When W on Zn's site with added H near the interface of amorphous HfO2 on amorphous InGaZn4O7 (2.7 Å into the amorphous InGaZn4O7 from interface 1) is calculated with HISS (remark: one site in one model; a metastable level in HSE06; the glass itself may hold the carrier; includes a wider rearrangement of the stack; an unsure charge correction; its depth differs with its charge; not checked against measurements), the defect level (+4/+3) above EV of a-InGaZn4O7 is 3.20 eV.